Computed values

According to LDA, trigonal barium strontium antimonide (Ba2SrSb2) (space group P-3m1, #164) (remark: doubtful: it includes the strain energy of another functional's geometry) has a ΔE_f of -1.0 eV atom⁻¹.
According to PBEsol, AgAlTe2 (space group Pmn21) has a ΔE_f of -0.2 eV atom⁻¹.
According to PET-MAD-S 1.6 (machine-learned potential), orthorhombic Cs4Au4I3Br9 (space group Amm2, #38) has a ΔE_f of -1.1 eV atom⁻¹.
According to r2SCAN, tetragonal In2GaP2As (space group I-4m2, #119) has a ΔE_f of -0.4 eV atom⁻¹.
According to PET-OMat-S (machine-learned potential), tetragonal intermetallic Cr2MoAu12 (space group I4/m, #87) has a ΔE_f of 0.1 eV atom⁻¹.
According to vdW-DF-C09, MgTl2Cl4 (space group C2/m) (remark: doubtful: it includes the strain energy of another functional's geometry) has a ΔE_f of -1.6 eV atom⁻¹.
At the PBEsol level, monoclinic intermetallic Fe2CoPd8 (space group C2/m, #12) (remark: doubtful) shows a ΔE_f of -0.1 eV atom⁻¹.
At the r2SCAN level, tetragonal BaSrLa2Al4O12 (space group I4/mmm, #139) shows a ΔE_f of -3.3 eV atom⁻¹.
According to AM05, AlAsO4 (space group P21) (remark: doubtful: it includes the strain energy of another functional's geometry) has a ΔE_f of -1.7 eV atom⁻¹. As measured, AlAsO4 (P3121) has a formation enthalpy of -1431.1 kJ/mol (298.15 K).
According to WC, tetragonal barium strontium bismuth oxide (Ba2Sr4Bi3O2) (space group I4/mmm, #139) (remark: doubtful: it includes the strain energy of another functional's geometry) has a ΔE_f of -1.6 eV atom⁻¹.
At the vdW-DF3-opt1 level, triclinic intermetallic Pt2Au2Cu3 (space group P-1, #2) (remark: doubtful: it includes the strain energy of another functional's geometry) shows a ΔE_f of 0.0 eV atom⁻¹.
According to LDA, rhombohedral yttrium rhodium aluminum germanide (YRhAl4Ge2) (space group R-3m, #166) (remark: doubtful: it includes the strain energy of another functional's geometry) has a ΔE_f of -0.6 eV atom⁻¹.
According to r2SCAN, tetragonal BeZnSnGeP4 (space group I-4, #82) has a ΔE_f of -0.3 eV atom⁻¹.
At the HSE06 level, orthorhombic intermetallic Ag6ZnSn2 (space group Immm, #71) (remark: doubtful: it includes the strain energy of another functional's geometry) shows a ΔE_f of 0.1 eV atom⁻¹.
At the HSE06 level, Fe5Co3Pt2 (space group P4/mmm) (remark: doubtful: it includes the strain energy of another functional's geometry) shows a ΔE_f of -0.4 eV atom⁻¹.
According to PET-OMat-S (machine-learned potential), tetragonal intermetallic RhPd3 (space group I4/mmm, #139) has a ΔE_f of 0.1 eV atom⁻¹.
According to MACE-MPA-0+D3(BJ) (machine-learned potential), Ca3Ag3AsP2 (space group P-6) has a ΔE_f of -0.8 eV atom⁻¹.
According to WC, Al5PSbAs3 (space group Cm) has a ΔE_f of -0.4 eV atom⁻¹.
At the LDA level, monoclinic AgOF (space group C2/m, #12) (remark: doubtful: it includes the strain energy of another functional's geometry) shows a ΔE_f of -0.6 eV atom⁻¹.
According to PBEsol, tetragonal SnSiO4 (space group I4_1md, #109) has a ΔE_f of -2.2 eV atom⁻¹.
According to optB88-vdW, orthorhombic calcium magnesium telluride (Ca4MgTe5) (space group Immm, #71) has a ΔE_f of -1.6 eV atom⁻¹.
According to HSE06, orthorhombic zirconium titanium vanadium nitride (Zr2Ti4VN7) (space group Imm2, #44) (remark: doubtful: it includes the strain energy of another functional's geometry) has a ΔE_f of -1.7 eV atom⁻¹.
At the MACE-MPA-0 (machine-learned potential) level, orthorhombic palladium platinum silver oxide (Pd2PtAgO6) (space group Cmmm, #65) shows a ΔE_f of -0.5 eV atom⁻¹.
At the PBEsol level, cubic niobium sulfide (Nb3S) (space group Pm-3n, #223) shows a ΔE_f of -0.3 eV atom⁻¹.